Compound; Space group; Theory; ωln [meV]; Clean-limit London penetration depth [nm]; Superconducting coherence length in the clean limit [nm]; Relative width of the superconducting gap distribution on the Fermi surface [%]; Product λ⟨ω²⟩ of EPC constant and mean square phonon frequency [meV²]
ScWC2; P63/mmc, No. 194; PBEsol; 17.9; 80; 3; 27; 2568